Simulation summary

r²SCAN+rVV10 gives Hg$_2$PoTe (P2/m, monoclinic) a bulk elastic modulus of 30 GPa.